Simulation summary

* H_i near the a-HfO2/1L-MoS2 interface, 0.3 Å into the monolayer MoS2 from interface 1, bonded to 1 O at charge +1, bonded to 1 Hf at charge -1: HSE06+D3(BJ) (remark: one site in one model; one charge is only metastable; this method missed its lab check; includes rebonding) vertical level above valence band of monolayer MoS2 (charge 0 to +1) 0.99 eV, reorganization energy in the final charge state, q = 0 → +1 3.04 eV, 1D configuration coordinate offset ΔQ, charge states +1/0 7.6 amu^½ Å